Calculations on Ca4Cu2Ag5 (P2/m, monoclinic) with r2SCAN yield a volume of 22.6 Å³ per atom.

With r2SCAN, we obtain for LaNi3B (Imma, orthorhombic) a volume of 14.3 Å³ per atom.

Calculations on Co2NiCu (R3m, rhombohedral) with r2SCAN yield a volume of 10.8 Å³ per atom.

With r2SCAN, we obtain for Li4CeY3Se8 (R-3m, rhombohedral) a volume of 23.8 Å³ per atom.

Calculations on SrMgGa4 (P6/mmm, hexagonal) with r2SCAN yield a volume of 21.1 Å³ per atom.

With r2SCAN, we obtain for Hf2Ge (P-62m, hexagonal) a volume of 19.4 Å³ per atom.

With r2SCAN, we obtain for Zr6Co2Ru (Immm) a volume of 18.9 Å³ per atom.

Calculations on Ca3Pt8Ge (R3m, rhombohedral) with r2SCAN yield a volume of 18.7 Å³ per atom.

With r2SCAN, we obtain for Mg2Zn2Al (P4/mbm) a volume of 18.1 Å³ per atom.

With r2SCAN, we obtain for NiRhPd6 (P4/mmm, tetragonal) a volume of 14.4 Å³ per atom.

With r2SCAN+U, we obtain for HgInUBr6 (P-31c, trigonal) a volume of 42.6 Å³ per atom.

Calculations on Rb3AgF4 (Pmn2_1, orthorhombic) with r2SCAN yield a volume of 20.6 Å³ per atom.